Computed values

Q: What does r2SCAN with HSE06 band edges give for an oxygen-site vacancy in orthorhombic Ca2SnO4 (Pbam, No. 55) (4g site at (0.23, 0.05, 0), under growth conditions most favorable to the defect) (remark: further charges may be stable)?
A: The midgap formation energy is 0.70 eV.

Task: estimate the DFT-r2SCAN result for a substitutionally disordered alloy of ScSe0.733As0.267 (Fm-3m, No. 225).
Answer: volume per atom 20.4 Å3/atom

Q: What does DFT-r2SCAN give for an electron trapped by its own lattice distortion in tetragonal ZnCN2 (I-42d, No. 122)?
A: The polaron stabilization energy is 0.37 eV, the E_c − E_t is 2.26 eV, the lattice deformation energy is 1.89 eV and the hopping barrier is 0.37 eV.

Q: What does DFT-r2SCAN give for triclinic BiTiNbO6 (P1, No. 1)?
A: The ΔE_hull is 10 meV per atom, the E_coh per atom is 6.02 eV per atom, the crystallographic density D_x is 6.12 g cm⁻³ and the SOC-corrected formation energy is -2.577 eV per atom.

Q: What does DFT-r2SCAN give for the (10-11) facet of rhombohedral Gd6IrO12 (R-3, No. 148) (terminated by O over O and Gd)?
A: The offset of occupied surface levels above the VB edge is 0.51 eV and the mean of the two principal surface stresses (tension positive) is -0.8 N/m.

Q: What does DFT-HSE06 give for a nitrogen–hydrogen defect pair (N_O–H_i) in monoclinic ZrO2 (P21/c, No. 14)?
A: The binding energy of the complex for Fermi level in the middle of the gap (energy cost of separating the pair) is 0.78 eV, the binding energy of the complex for Fermi level at the conduction band minimum (energy cost of separating the pair) is -0.16 eV and the binding energy of the complex for neutral pair from neutral constituents (energy cost of separating the pair) is 4.27 eV.

Task: estimate the DFT-r2SCAN result for the (110) surface of Ho2Pd2In (P4/mbm) (ending in Ho over 2 In).
Answer: E_vac − E_F 3.50 eV

Task: estimate the DFT-r2SCAN result for a neutral hafnium-site vacancy in cubic HfSb (P213, No. 198) (Hf-rich conditions).
Answer: ΔE_f without atomic relaxation 2.33 eV

Task: estimate the DFT-r2SCAN result for the (11-22) facet of trigonal BaPtTaO6 (P312, No. 149) (terminated by a half-occupied layer of O over O, a half-occupied layer of O and BaPtTa).
Answer: E_vac − E_F 6.46 eV

Task: estimate the r2SCAN+rVV10 result for GaAsS4 (P21/c).
Answer: center-to-center distance between adjacent layers in the bulk 6.06 Å and shortest distance between atoms in adjacent layers 3.41 Å

Task: estimate the r2SCAN with HSE06 band edges result for Cd on Ag's site in Rb2Ag4S3 (C2/m) (site 4i at 0.49 0 0.63).
Answer: (+/0) defect level above the top of the valence band 0.92 eV and (+/0) defect level below the bottom of the conduction band 0.02 eV

Task: estimate the PBE0 result for a lithium–scandium defect pair (Li_Mg–Sc_Mg) in rock-salt MgO.
Answer: (+/0) defect level above the top of the valence band 0.38 eV

Q: What does r2SCAN with HSE06 band edges give for a sodium-site vacancy in moskvinite-(Y) (KNa2YSi6O15) (remark: further charges may be stable)?
A: The luminescence band width at 300 K for capture of an electron by the defect with charge 0 is 0.87 eV.

Task: estimate the DFT-r2SCAN result for the (101) facet of tetragonal SrCu4Sn2 (I4/mcm, No. 140) (terminated by Cu over Sn).
Answer: mean of the two principal surface stresses (tension positive) 1.3 N/m

Q: What does r2SCAN+rVV10 give for the (101) facet of tetragonal Ba7SnBi2O2 (I4/mmm, No. 139) (terminated by a half-occupied layer of Ba over BaO)?
A: The surface formation energy is 0.68 J m⁻².

Q: What does DFT-r2SCAN give for the (110) surface of MgTiCo4 (F-43m) (ending in MgTiCo2 over 2 Co and, on the other side, ending in 2 Co over MgTiCo2)?
A: The average surface energy is 2.22 J m⁻² and the mean surface stress (f_xx + f_yy)/2 (tension positive) is 1.0 N/m.

Q: What does r2SCAN with HSE06 band edges give for an aluminum antisite on the bismuth site in mullite-type Bi2Al4O9 (growth conditions giving the lowest defect formation energy) (remark: further charges may be stable)?
A: The defect formation energy ΔH_D,q (q = 0, E_F = E_V) is 1.63 eV and the defect formation energy ΔH_D,q (q = -1, E_F = E_V) is 5.85 eV.

Q: What does r2SCAN with HSE06 band edges give for a hafnium-site vacancy in trigonal Hf2N2S (P-3m1, No. 164) (growth conditions giving the lowest defect formation energy)?
A: The midgap formation energy is 5.62 eV.

Q: What does r2SCAN+rVV10 with HSE06 band edges give for Te vacancy in CaTe2 (Pa-3) (remark: further charges may be stable)?
A: The (2+/0) defect level above the top of the valence band is 0.07 eV and the (2+/0) defect level below the bottom of the conduction band is 2.51 eV.

Q: What does DFT-HSE06 give for the (011) facet of orthorhombic Rb2PtS2 (Immm, No. 71) (terminated by Rb over S, from the bulk band edges)?
A: The ionisation energy is 3.28 eV.

Task: estimate the r2SCAN+rVV10 result for tetragonal LaTe2 (P4/nmm, No. 129).
Answer: E_form -1.64 eV per atom

Task: estimate the r2SCAN with HSE06 band edges result for a magnesium dopant on an aluminum site in orthorhombic Al2Mo3O12 (Pbcn, No. 60) (growth conditions giving the lowest defect formation energy).
Answer: defect formation energy ΔH_D,q (q = +1, E_F = E_V) 1.77 eV, defect formation energy ΔH_D,q (q = 0, E_F = E_V) 2.15 eV and defect formation energy ΔH_D,q (q = -1, E_F = E_V) 3.23 eV

Task: estimate the DFT-r2SCAN result for a substitutionally disordered alloy of Y0.35Sc0.65VO4 (I41/a, No. 88).
Answer: volume per atom 10.9 Å3/atom

Task: estimate the r2SCAN with HSE06 band edges result for an oxygen-site vacancy in tetragonal Ag6SiO4(SeO4) (I41/amd, No. 141) (Wyckoff position 16h (0, 0.06, 0.43), chemical potentials set by the host's decomposition phases) (remark: further charges may be stable).
Answer: midgap formation energy 0.19 eV